Relaxed structures from a DFT study of Sc on Mg's site in MgZn3Se4 (P-43m)

They can include metastable forms and reference structures, such as a clean host or a free molecule. Learned potentials proposed many of the starting structures, and made any amorphous part.

A periodic cell (Mg5ScSe24Zn18, charge -2, net moment 1 μB), relaxed in DD-RSH-CAM with forces of up to 0.14 eV/Å left:
48
Lattice="-5.7376 -5.7376 5.7376 -5.7376 5.7376 5.7376 -5.7376 0 -11.4751" pbc="T T T"
Se -7.117 -1.358 -10.089
Se -7.122 1.533 -7.214
Zn -9.218 -3.368 -6.241
Zn -8.596 2.858 -5.759
Mg -5.844 -0.046 -5.706
Se -12.82 -1.49 -4.387
Se -7.317 -1.53 -4.348
Se -9.993 1.498 -4.267
Se -9.889 -4.267 -4.013
Zn -14.221 -0.024 -2.954
Zn -5.849 -2.794 -2.889
Zn -8.542 -0.009 -2.909
Zn -3.034 -0.02 -2.936
Zn -11.46 2.939 -2.909
Zn -11.395 -2.782 -2.83
Se -15.653 -1.482 -1.538
Se -12.85 1.469 -1.531
Se -7.195 -4.221 -1.369
Se -4.361 -1.45 -1.448
Se -9.993 -1.351 -1.403
Se -7.189 1.476 -1.442
Se -10.028 4.266 -1.385
Mg -11.489 0.072 0.041
Zn -8.614 2.846 0.036
Zn -8.585 -2.748 0.08
Mg -5.805 -0.027 0.078
Se -10.099 -4.249 1.382
Se -4.288 1.537 1.382
Se -12.945 -1.433 1.476
Se -10.039 1.501 1.521
Se -7.217 4.301 1.474
Se -7.131 -1.519 1.57
Zn -8.55 -0.005 2.809
Zn -2.787 0.144 2.782
Zn -11.477 -2.859 2.867
Zn -5.711 2.877 2.866
Zn -14.281 -0.036 3.03
Zn -5.162 -3.619 3.471
Se -4.214 -1.212 4.131
Se -7.483 -4.264 4.173
Se -10.077 -1.366 4.234
Se -7.197 1.512 4.257
Sc -5.607 -5.44 5.592
Zn -8.663 -2.771 5.67
Mg -5.66 0.06 5.658
Zn -8.555 2.973 5.704
Mg -11.488 0.043 5.772
Se -9.874 1.423 7.071

A periodic cell (Mg5ScSe24Zn18, net moment 1 μB), relaxed in DD-RSH-CAM:
48
Lattice="-5.7376 -5.7376 5.7376 -5.7376 5.7376 5.7376 -5.7376 0 -11.4751" pbc="T T T"
Se -10.018 -1.45 -7.192
Se -7.171 1.441 -7.216
Zn -8.574 -2.832 -5.737
Mg -5.714 0.003 -5.747
Zn -8.576 2.83 -5.744
Se -7.172 -1.434 -4.275
Se -10.009 1.452 -4.279
Se -9.954 -4.198 -4.225
Zn -8.601 0.003 -2.87
Zn -2.882 0.002 -2.89
Zn -11.469 -2.834 -2.847
Zn -11.475 2.83 -2.845
Se -7.189 -4.263 -1.462
Se -4.263 -1.465 -1.463
Se -7.195 1.468 -1.464
Se -10.013 4.272 -1.472
Se -10.01 -1.432 -1.444
Se -12.944 1.441 -1.437
Zn -8.603 -2.86 -0.008
Mg -11.476 0.002 0.019
Mg -5.732 0.001 -0.028
Zn -8.604 2.87 -0.006
Se -10.017 -4.259 1.45
Se -7.201 -1.433 1.434
Se -4.265 1.442 1.428
Se -12.942 -1.462 1.454
Se -10.012 1.468 1.456
Se -7.198 4.27 1.465
Zn -5.738 -2.829 2.839
Zn -5.733 2.831 2.835
Zn -11.48 -2.865 2.862
Zn -14.328 0.001 2.879
Zn -8.607 0.003 2.86
Zn -2.877 -0.001 2.871
Zn -11.466 2.874 2.862
Se -7.257 -4.193 4.213
Se -4.223 4.195 4.222
Se -10.039 -1.435 4.263
Se -7.199 1.455 4.268
Sc -5.737 -5.728 5.734
Zn -8.636 -2.829 5.727
Mg -11.495 0.001 5.74
Mg -5.738 0.009 5.736
Zn -8.632 2.83 5.739
Se -7.19 -1.456 7.188
Se -10.041 1.44 7.21
Se -7.247 4.197 7.247
Zn -8.594 -0.002 8.594

A periodic cell (Mg5ScSe24Zn18, charge -3), relaxed in DD-RSH-CAM:
48
Lattice="-5.7376 -5.7376 5.7376 -5.7376 5.7376 5.7376 -5.7376 0 -11.4751" pbc="T T T"
Se -7.034 -1.283 -10.086
Zn -8.513 0.145 -8.633
Se -7.047 1.489 -7.178
Se -9.781 4.125 -7.17
Zn -9.545 -3.459 -6.707
Mg -11.384 0.043 -5.806
Mg -5.789 -0.073 -5.645
Zn -8.488 2.766 -5.644
Se -7.303 -1.521 -4.309
Se -12.824 -1.438 -4.307
Se -9.913 -4.236 -4.201
Se -9.98 1.451 -4.216
Zn -11.373 -2.838 -2.874
Zn -5.844 -2.787 -2.853
Zn -14.231 0.034 -2.893
Zn -8.515 -0.025 -2.852
Zn -11.439 2.938 -2.901
Zn -2.963 0.105 -2.834
Se -4.352 -1.388 -1.455
Se -12.878 1.561 -1.493
Se -7.238 -4.206 -1.362
Se -10.034 -1.361 -1.407
Se -7.176 1.478 -1.396
Se -10.003 4.281 -1.394
Mg -11.536 0.085 0.029
Zn -8.609 -2.715 0.085
Mg -5.791 -0.021 0.137
Zn -8.622 2.856 0.076
Se -10.083 -4.215 1.427
Se -12.926 -1.416 1.537
Se -10.072 1.485 1.535
Se -4.306 1.548 1.461
Se -7.259 4.336 1.498
Se -7.158 -1.518 1.586
Zn -8.559 0.006 2.838
Zn -11.46 -2.837 2.931
Zn -5.685 2.973 2.88
Zn -5.362 -4.576 3.031
Zn -14.358 0.044 2.969
Se -4.292 -1.206 4.058
Se -7.131 1.529 4.215
Se -10.126 -1.294 4.287
Se -7.557 -4.114 4.37
Sc -5.602 -5.517 5.419
Zn -8.404 3.122 5.581
Zn -8.759 -2.654 5.809
Mg -11.487 0.138 5.873
Se -9.626 1.491 6.853
